DFT results

Crystal & Space group & Case & Theory & Remark & Result \\
\hline
IrI3 adsorbed at the (011) face of IrSi with Si termination (axis convention b < a < c) & - & - & optB88-vdW//rev-vdW-DF2 & the same calculation in rev-vdW-DF2 missed its lab check on binding energies & Gibbs free energy change on adsorption (harmonic) at 200 °C and 10 Pa -3.64 eV; Gibbs free energy change on adsorption (harmonic) at 300 °C and 10 Pa -3.34 eV; Gibbs free energy change on adsorption (harmonic) at 400 °C and 10 Pa -3.04 eV \\
a free-standing (110) film of 8 cation layers cut from polar orthorhombic (Pca21) HfO2 & - & polar axis c, with 3 H2O taken up on each face per 36 Å² cell & r2SCAN+rVV10 & not checked against measurements & separation of cation layers 1 and 2 (layer 1 outermost, mean of the two faces) 1.606 Å; separation of cation layers 2 and 3 (layer 1 outermost, mean of the two faces) 2.020 Å; separation of cation layers 3 and 4 (layer 1 outermost, mean of the two faces) 1.595 Å; separation of cation layers 4 and 5 (layer 1 outermost, mean of the two faces) 2.031 Å \\
one added water molecule (whole or as two hydroxyls) in amorphous In-Ga oxide (In:Ga = 2:1) & - & at a site beside a void where it rests at charge 0 as two hydroxyls, with O bonded to Ga at 1.88 Å, Ga at 1.98 Å, and O bonded to In at 2.14 Å, In at 2.20 Å, Fermi level at the conduction band minimum, against water vapour & DD-PBE0 & a learned potential made the glass; not checked against measurements, and a related check on crystals missed; without dispersion; one site in one model & formation energy at charge 0 -1.34 eV \\
interstitial F at the metastable form of the coincidence interface of Al-terminated θ-CuAl2(001) with N-terminated WC-type TaN(0001) & - & most stable interstitial site, 1.08 nm² per solute atom, 3:15 coincidence of surface unit cells, 15° in-plane rotation, strain in TaN of 0.1% and -3.7% & r²SCAN & not checked against measurements; an idealized interface, with no sites tried inside the TaN; the clean interface may be only metastable; a lower structure may exist & segregation energy from the CuAl$_{2}$ lattice interior, interstitial reference site (negative = stable segregation) -0.91 eV \\
WCl6 adsorbed on bare cubic TaN(100), distorted & - & coverage 0.65 per nm², reacted: split into WCl3 (on N and Ta) and 3 × Cl (on Ta), 3 W-Cl bonds opened & r2SCAN+rVV10 & this method missed its lab check; the thin slab distorts; the surface is metastable, as it has a lower form; other products may be lower & energy of reactive adsorption from the gas phase, negative for exothermic adsorption -8.53 eV \\
Mn_Ti–V_O at the 180° (100) DW in t-PbTiO$_{3}$ & - & with a and b clamped to SrTiO3, charge 0, defect at (0.5, 0.5, 0.5) and (0.5, 0.5, 0) of the non-polar parent's cell, one defect per 65 Å² of wall & PBEsol on r2SCAN+rVV10 geometries & not checked against measurements; the defect partly reverses its neighbours & energy difference between the two domains (absolute value) 0.203 eV \\
reaction Mo(CH3NCH2)(N(CH3)2)3* → Mo(N(CH3)2)3* + CH3NCH2* on Si-terminated tetragonal MoSi2(112) & - & - & optB88-vdW//rev-vdW-DF2 & the same calculation in rev-vdW-DF2 missed its lab check; the saddle has no imaginary mode on a rigid slab; the surface itself rearranges & activation barrier relative to the adsorbed reactant 0.62 eV \\
indium gallium oxide (amorphous, 1 In per 5 Ga) & - & H atom (of a hydroxyl; nearest O at 1.019 and 1.52 Å; its O has Ga at 1.85 Å (which has 4 O), Ga at 1.97 Å (5 O)) at interstitial H (charge -1; as a hydroxyl; nearest metals Ga at 2.5 Å, Ga at 2.5 Å, Ga at 2.7 Å, Ga at 3.0 Å and Ga at 3.1 Å) & LAK on r2SCAN geometries & such values missed their lab check, which had only other elements; a learned potential made the glass; metals trap two of the electrons, and in HSE06 such forms are almost never as stable as charge +1; includes a lasting rearrangement of the glass & NQCC C_Q for ²H 0.150 MHz; asymmetry η$_{Q}$ of the quadrupole coupling tensor 0.16 \\
quartz (O$_{2}$Si) & No. 154 & complex of the O vacancy and a C dopant on a Si site, charge -1, spin 1/2, about C1 symmetry, nucleus: Si with 5 O at 1.64 to 1.88 Å, 2.79 Å from the atom with the most spin & PBEsol on HSE06 geometries & - & net unpaired spin inside the atomic Voronoi polyhedron 0.020 electrons \\
bilayer of a-HfO$_{2}$ on top of a-Al$_{2}$O$_{3}$ & - & Hf atom (bonded to 5 O at 1.96 to 2.09 Å; 1.0 Å into the amorphous HfO2 from the interface) in a stack & HSE06 ΔSCF & atoms' shifts narrowly missed their lab check; one small model of the interface; the frozen core made Hf's shifts 21% too large in test molecules & Hf 4f chemical shift from the average binding energy in the bulk-like region of the amorphous HfO$_{2}$ 0.22 eV \\
ordered Hf$_{0.5}$Zr$_{0.5}$O$_{2}$ & No. 65 & W interstitial defect & DD-RSH-CAM & a lower state may be missing; this method missed its lab check on levels & luminescence band width at 300 K for capture of an electron by the defect with charge +5 0.74 eV \\
substitutional H at a top-layer Si site of the Si-terminated CoSi$_{2}$(111) surface & - & H sits at the side of the vacancy, whose formation is included & rev-vdW-DF2 & this method missed its lab check on pure metals; the thin clean slab is slightly more stable with its upper planes slid; metastable, as the impurity lies lower away from the site & substitution energy (H taken from gaseous ½ H2, Si returned to solid Si) 1.45 eV; seg. energy (ref. like site at depth 6.1 Å, negative favors this site) -0.69 eV \\
regular O site near the a-Al$_{2}$O$_{3}$/bixbyite In$_{2}$O$_{3}$(001) interface & - & 3.1 Å into the amorphous Al2O3 from interface 2, total charge +1, reaction: O-H → H on another O, sought towards the channel's middle & HISS + transition-state theory with a kT/h prefactor & one path at one site in one model; may include a change elsewhere in the stack; the products have a lower arrangement; not checked against measurements & log10 of the ZPE-corrected reverse rate constant in s⁻¹ at 125 °C 5.7; log10 of the ZPE-corrected reverse rate constant in s⁻¹ at 400 °C 8.8 \\
silicon (100) surface, 2×1 dimer reconstruction, with one hydrogen atom on each dimer atom & - & (benzene)(1,3-cyclohexadiene)ruthenium adsorbed, supercell area of 1.18 nm² & transition-state theory on HSE06-D3(BJ)//r2SCAN+rVV10 & not checked against measurements & Arrhenius parameter E$_{a}$ of molecular desorption at 250 °C 0.60 eV; log10 of the molecular desorption rate constant in s⁻¹ at 150 °C 10.1; log10 of the molecular desorption rate constant in s⁻¹ at 250 °C 11.5; log10 of the molecular desorption rate constant in s⁻¹ at 350 °C 12.4; log10 of the molecular desorption rate constant in s⁻¹ at 450 °C 13.0 \\
SnO$_{2}$ (P42/mnm) doped on the O site at an atomic ratio Cl/(Cl + O) = 1.56% (8.6×10²⁰ cm⁻³) & - & periodic array of neutral dopants, at the undoped r2SCAN lattice, site symmetry mm2 & r²SCAN & not checked against measurements; another form is close in energy, and other methods may prefer it & average bond length around Cl 2.381 Å; shortest Cl nearest-neighbor distance 2.344 Å; longest first-neighbour distance around the chlorine atom 2.400 Å; displacement Δr of Cl relative to the host lattice site 0.08 Å; mean nearest-neighbour distance at the substitution site in the pristine host 2.064 Å; ⟨Δa/a⟩ expected on full cell relaxation 0.549 % \\
activated complex in the gas-phase addition reaction between MoOCl$_{3}$ and BH$_{3}$ that gives MoH(BH$_{2}$O)Cl$_{3}$ & - & doublet path, step 2 of 2 & ωB97X-D3(BJ) & - & interatomic distance R(B-H) for the bond cleaved during the reaction 2.30 Å; B-H Mayer bond order (bond broken by the reaction) 0.09; d(Mo–H) for the bond formed by the reaction 1.68 Å; MBO of the Mo–H bond that forms in the reaction 0.83; d(B–O) for the bond formed by the reaction 1.41 Å; MBO of the B–O bond that forms in the reaction 0.97 \\
Ti adatom on free-standing 1L 1H-WSe$_{2}$ with one top-face Se atom exchanged for O & - & - & RPBE on r2SCAN+rVV10 geometries & not checked against measurements; a trap on the path costs more to leave; from below, a trap on the path costs more to leave; assumes that the spin changes freely & top-to-bottom penetration barrier (E$_{b}$) from the as-landed adsorbed state 2.28 eV; E$_{b}$(bottom→top) through the sheet, referenced to the landing site 1.17 eV \\
anatase TiO$_{2}$:Al (2 Al replacing Ti, 1 O vacancy, 12-formula-unit cell) & - & single SQS, zero stress, space group P1 & r2SCAN+rVV10 & not checked against measurements & ECN of Al 5.5; greatest distance of any Al atom from its ideal site 0.38 Å; greatest distance of any O atom from its ideal site 1.03 Å \\
fluorinated α-Al$_{2}$O$_{3}$ (0001) surface with an F coverage of 15.3 nm⁻² & - & reaction Al* + 3 F* + 3 Zn(C2H5)2(g) → Al vacancy + Al(C2H5)3(g) + 3 ZnF(C2H5)(g) at a top Al atom (originally bonded to 3 O and 3 F), cell area 1.37 nm² & rev-vdW-DF2//r2SCAN+rVV10 & r2SCAN+rVV10 missed its lab check on which materials etch & overall reaction energy per removed atom 6.20 eV \\
gaseous SnCl2(NMe2)2 & - & name: dichlorobis(dimethylamido)tin & ωB97M-V//ωB97X-D3(BJ) & - & N 2p character of the orbital vacated on vertical ionization 71 %; H 1s character of the orbital vacated on vertical ionization 17 %; hole-orbital RMS radius (vertical ionisation) 1.7 Å \\
Cu (111), bare & - & HfCl4 adsorbed on a full inhibitor layer of pivalic acid (bound by tBuCOOH → C5H9O2* + ½ H2; 3.4 per nm²), supercell area of 1.48 nm² & rev-vdW-DF2//r2SCAN+rVV10 & not checked against measurements & molecular adsorption energy (negative if bound) -0.30 eV \\
isolated neutral Cr–Pt atom pair & - & lowest electronic state obtained, classical binary collision, repulsive part of the potential only, energy in the centre-of-mass frame & scalar-relativistic MP2 & not checked against measurements; less sure, as one determinant describes the pair poorly; far from CCSD(T), as second order isn't enough & σ$_{MT}$(E = 100 eV) 4.07 Å²; σ$_{MT}$(E = 300 eV) 2.69 Å²; σ$_{MT}$(E = 1000 eV) 1.56 Å²; σ$_{MT}$(E = 3000 eV) 0.860 Å² \\
CC(CF$_{3}$)O* → CF$_{3}$CO* + C* on Rh(111) & - & - & rev-vdW-DF2 & not checked against measurements & reaction energy with each species adsorbed separately -0.10 eV \\
the gas-phase dissociative electron attachment e⁻ + SiFClBr2 → SiFBr2⁻ + Cl & - & - & ωB97M-V//ωB97X-D3(BJ) & not checked against measurements & thermodynamic threshold energy at 0 K 1.66 eV \\
the Σ51 (117)[1-10] symmetric tilt grain boundary in rock-salt TiC & - & - & LAK + Landauer transport & the same calculation in r2SCAN missed its lab check on pure metals' clean boundaries & AR 11.0 fΩ m²; mean electron reflection probability 77.5 %; Landauer–Büttiker conductance per unit area 0.07061 ×10¹⁵ S/m² \\
adsorbed HN(CH$_{3}$)$_{2}$ on β-phase Mo$_{2}$N(001) with a mixed Mo–N termination & - & - & r2SCAN+rVV10//rev-vdW-DF2 & the same calculation in rev-vdW-DF2 missed its lab check & binding energy to the surface (negative if bound) -1.63 eV; formation energy relative to CH$_{4}$(g), NH$_{3}$(g) and H$_{2}$(g) 0.48 eV \\
gas-phase dissociative electron attachment e⁻ + MoEtCl4 → MoEtCl3⁻ + Cl & - & - & r2SCAN-D4//ωB97X-D3(BJ) & not checked against measurements & thermodynamic threshold energy at 0 K 0.25 eV \\
reduced-density amorphous InGaZnO$_{4}$ (ρ = 5.53 g cm⁻³) & - & O atom (bonded to 1 In, 1 Ga and 1 Zn; to 1 In, 1 Ga and 2 Zn without the defect; 2.23 Å from the defect) at an O vacancy holding one H (charge -1; as H on metal; the missing O was bonded to 3 In and 1 Ga; nearest metals Zn at 1.4 Å, In at 1.8 Å, In at 2.3 Å, Ga at 3.0 Å and Ga at 3.5 Å) & r²SCAN & such values missed their lab check; a learned potential made the glass; metals trap two of the electrons, and in HSE06 such forms are almost never as stable as charge +1; includes a lasting rearrangement of the glass & C_Q(¹⁷O) 5.67 MHz; asymmetry η$_{Q}$ of the quadrupole coupling tensor 0.67 \\
α-BeO & - & Mg dopant on a Be site, direction-averaged, defect charge -2, carrier-phonon scattering not included & PBEsol (partly with r2SCAN force constants) + T-matrix and Boltzmann transport & the same calculation in r2SCAN missed its lab check on dopants that give free carriers; the defect's scattering is probably a little low & critical defect concentration for a 10% drop in κ$_{L}$ at 300 K 2.7e+18 cm⁻³; critical defect concentration for a 50% drop in κ$_{L}$ at 300 K 3e+19 cm⁻³ \\
RuAl (110) surface, no adsorbates & - & etch step HF(g) → F (on 1 Al) + H (on 1 Al and 2 Ru) (HF breaking its H-F bond), cell area 1.00 nm² & rev-vdW-DF2//r2SCAN+rVV10 & not checked against measurements; its electronic state is in doubt; r2SCAN+rVV10's magnetism here may be an artefact & E$_{ads}$ before reaction (negative = bound) -0.25 eV; reaction energy from the separated reactants to the product -1.50 eV \\
near-interface oxygen vacancy in a-Al$_{2}$O$_{3}$/a-InGaZnO$_{4}$ & - & within a-Al$_{2}$O$_{3}$, 5.1 Å beyond interface 1, first shell of 4 Al & HSE06 & one site in one model & net spin moment of the cell at charge 0 0.00 μ_B; minimum Al–Al distance across the vacancy (q = 0) 2.73 Å \\
O vacancy in a stack of monoclinic HfO$_{2}$(010) sandwiched between Mo(110) electrodes & - & interface #1, 8.7 Å from the electrode's outermost atomic layer, in the monoclinic phase of HfO$_{2}$, CN = 3 (Hf), 9.4×10¹³/cm² & HSE06 & one site in one model & charge state of the defect when the electrode sets the Fermi level 0.00 e; Bader electron transfer from the defect to the electrode 0.00; minimum Hf–Hf separation across the vacancy 3.28 Å \\